- (Ti0.9Si0.1)O2 glass: r2SCAN+rVV10 (remark: a learned potential made the glass) average Z*(O) -2.57 e, average Z*(Si) 4.05 e, average Z*(Ti) 5.26 e
- ITZO glass (In:Zn:Sn = 70:20:10): r2SCAN+rVV10 (remark: a learned potential made the glass) average Z*(In) 3.24 e, average Z*(O) -2.13 e, average Z*(Sn) 3.95 e, average Z*(Zn) 2.14 e
- Zn-Mg-Zr-O glass (cation ratio Zn:Mg:Zr = 74:15:11): r2SCAN+rVV10 (remark: a learned potential made the glass) average Z*(Mg) 2.03 e, average Z*(O) -2.14 e, average Z*(Zn) 2.07 e, average Z*(Zr) 4.87 e
- Hf-Si-Mg-O glass (cation ratio Hf:Si:Mg = 57:35:8): r2SCAN+rVV10 (remark: a learned potential made the glass) average Z*(Hf) 4.71 e, average Z*(Mg) 2.15 e, average Z*(O) -2.12 e, average Z*(Si) 3.46 e